Simulation summary

According to PW91, a (010)-oriented BaSbBr surface in Fdd2, No. 43 (7.7 Å slab) has a surface energy σ of 0.3 J/m².